DFT results

Calculations on a recoiling P atom in GaP [F-43m] (bonded to 4 Ga, 144-atom cell at 0 K, kicked about 3° off [111], 68° from pointing at a bonded neighbour, on a line that passes 2.0 Å from the Ga atom 4.0 Å ahead, one trajectory after a recoil of 11.9 eV) with r2SCAN molecular dynamics yield a potential energy relative to the perfect crystal at 38.09 fs of 9.29 eV, a potential energy relative to the perfect crystal at 57.17 fs of 10.34 eV, a potential energy relative to the perfect crystal at 87.17 fs of 10.20 eV, a potential energy relative to the perfect crystal at 128.91 fs of 10.41 eV, a potential energy relative to the perfect crystal at 196.74 fs of 10.24 eV and a potential energy relative to the perfect crystal at 290.66 fs of 9.74 eV. Calculations on the O primary knock-on atom (PKA) in indium gallium zinc oxide (InGaZnO$_{4}$) (Ga/Zn-ordered layered cell with b shortest and c longest, coordinated by 3 In and 1 Zn, 182-atom cell, 0 K, kick tilted about 3° from [$\bar{1}$00], 30° off the closest bond direction, missing the In atom 1.9 Å downrange by 1.1 Å, one MD trajectory at 17.2 eV recoil energy) with DFT-r2SCAN (remark: not checked against measurements; may be off, as a trajectory didn't conserve energy well; may depend on the k-points and the cell's size) yield a highest potential energy of any trajectory frame, referenced to the ideal crystal of 13.26 eV. With HSE06 on r2SCAN geometries, we obtain for the P primary knock-on atom (PKA) in indium monophosphide (InP) [F$\bar{4}$3m] (PKA coordinated by 4 In, 144-atom supercell, 0 K, recoil about 3° off [110] and 33° from the direction to a bonded neighbor, impact parameter 0.2 Å with the P atom 4.2 Å ahead, single trajectory, PKA energy 17.2 eV) (remark: not checked against measurements) a highest potential energy of any trajectory frame, referenced to the ideal crystal of 13.54 eV. Calculations on the W primary knock-on atom (PKA) in tungsten(IV) sulfide (WS$_{2}$) (2H, bonded to 6 S, 150 atoms at 0 K, r2SCAN+rVV10 lattice, kick [-1 0.73 0.27 -0.02], 55° off bond, 0.8 Å impact parameter with the W atom 3.1 Å ahead, one run after a 51.4 eV kick) with PBEsol on r2SCAN geometries (remark: not checked against measurements) yield a highest potential energy of any trajectory frame, referenced to the ideal crystal of 37.00 eV. With HSE06 on r2SCAN geometries, we obtain for a recoiling N atom in GaN [P63mc] (wurtzite structure, bonded to 4 Ga, 192-atom cell at 0 K, kicked along [-0.37 1 -0.63 0.32], 20° from pointing at a bonded neighbour, on a line that passes 0.7 Å from the Ga atom 1.8 Å ahead, one trajectory after a recoil of 29.7 eV) (remark: not checked against measurements; may depend on the k-points and the cell's size) a highest potential energy of any trajectory frame, referenced to the ideal crystal of 24.40 eV. With PBEsol on r2SCAN geometries, we obtain for the Te primary knock-on atom (PKA) in diantimony tritelluride (Sb$_{2}$Te$_{3}$) (tetradymite structure, primary knock-on atom coordinated by 6 Sb, 140-atom simulation cell at 0 K with the r2SCAN+rVV10 lattice, recoil roughly parallel to one bond, toward the neighbour (about 3° off), 3° from the nearest bond direction, 132° from [0001], straight-line path passing 0.2 Å from the Sb atom 3.2 Å ahead, single 9.09 eV recoil event) (remark: not checked against measurements) a highest potential energy of any trajectory frame, referenced to the ideal crystal of 5.95 eV. With RPBE on r2SCAN geometries, we obtain for the Se primary knock-on atom (PKA) in tungsten(IV) selenide (WSe$_{2}$) (2H, bonded to 3 W, 150-atom periodic cell, 0 K, lattice optimised with r2SCAN+rVV10, four-index PKA direction [-1 0.04 0.96 0.42], 4° from the closest bond, path 0.2 Å from the W atom lying 2.5 Å ahead, E$_{R}$ = 35.7 eV (single run)) (remark: not checked against measurements) a highest potential energy of any trajectory frame, referenced to the ideal crystal of 25.66 eV. Calculations on a recoiling Al atom in AlF3 (α-AlF3 structure, bonded to 6 F, 176-atom cell at 0 K, kicked along [1 -0.14 -0.86 -0.18], 22° from pointing at a bonded neighbour, on a line that passes 0.5 Å from the F atom 4.1 Å ahead, one trajectory after a recoil of 56.3 eV) with r2SCAN molecular dynamics yield a potential energy relative to the perfect crystal at 35.99 fs of 29.49 eV, a potential energy relative to the perfect crystal at 54.38 fs of 35.18 eV, a potential energy relative to the perfect crystal at 81.07 fs of 36.47 eV, a potential energy relative to the perfect crystal at 122.58 fs of 33.40 eV, a potential energy relative to the perfect crystal at 181.69 fs of 27.23 eV and a potential energy relative to the perfect crystal at 271.8 fs of 23.02 eV. With PBEsol on r2SCAN geometries, we obtain for the N primary knock-on atom (PKA) in boron nitride (BN) [F$\bar{4}$3m] (E$_{recoil}$ = 29.7 eV, single run, T = 0 K, N = 184 atoms, CN = 4 (B), PKA direction [0.17 -1 0.01], 48° off the PKA→B bond vector, impact parameter b = 0.6 Å to N 3.6 Å ahead) (remark: not checked against measurements) a highest potential energy of any trajectory frame, referenced to the ideal crystal of 24.66 eV. With r2SCAN molecular dynamics, we obtain for the As primary knock-on atom (PKA) in aluminium arsenide (AlAs) [F$\bar{4}$3m] (PKA coordinated by 4 Al, 144-atom supercell, 0 K, recoil direction [0.17 -1 0.01], 48° from the direction to a bonded neighbor, impact parameter 1.6 Å with the Al atom 4.4 Å ahead, single trajectory, PKA energy 17.2 eV) a potential energy relative to the perfect crystal at 677.84 fs of 10.47 eV. Calculations on the Mo primary knock-on atom (PKA) in moly disulfide (MoS$_{2}$) (2H, bonded to 6 S, 150 atoms at 0 K, r2SCAN+rVV10 lattice, kick [-1 0.73 0.27 -0.02], 55° off bond, 0.8 Å impact parameter with the Mo atom 3.1 Å ahead, one run after a 42.8 eV kick) with PBEsol on r2SCAN geometries (remark: not checked against measurements) yield a highest potential energy of any trajectory frame, referenced to the ideal crystal of 30.76 eV. With r2SCAN molecular dynamics, we obtain for the Si primary knock-on atom (PKA) in disilicon dinitride oxide (Si$_{2}$N$_{2}$O) (sinoite structure (c < b < a), 3 N and 1 O neighbours, 200-atom cell, 0 K, knock-on about 3° from the line of one bond, heading away from that neighbour, 68° from a bonded-neighbour direction, polar angle 81° from c, line of flight 1.6 Å from the N atom 0.7 Å ahead, one 42.8 eV recoil event) a potential energy relative to the perfect crystal at 36.58 fs of 29.86 eV, a potential energy relative to the perfect crystal at 55.71 fs of 32.06 eV, a potential energy relative to the perfect crystal at 83.59 fs of 33.64 eV, a potential energy relative to the perfect crystal at 123.72 fs of 29.74 eV, a potential energy relative to the perfect crystal at 184.6 fs of 28.97 eV and a potential energy relative to the perfect crystal at 275.27 fs of 27.35 eV.